Calculations on a Pd(001) top electrode / P4mm PbTiO3(001) / SrO-terminated SrRuO3(001) bottom electrode stack under short-circuit conditions (17 cation planes thick, ending in TiO2, cubic perovskite SrRuO3 and fcc Pd strained to fit the film, abrupt single-domain model, polarized away from the top interface, at the interface that the polarization points away from) with r2SCAN+rVV10 (remark: not checked against measurements) yield an areal density of contacts from the film's O to the electrode's Pd of 13.3 per nm², a shortest length of contacts from the film's O to the electrode's Pd of 2.09 Å, a mean length of contacts from the film's O to the electrode's Pd of 2.09 Å, an areal density of contacts from the film's Ti to the electrode's Pd of 26.6 per nm², a shortest length of contacts from the film's Ti to the electrode's Pd of 3.04 Å and a mean length of contacts from the film's Ti to the electrode's Pd of 3.04 Å.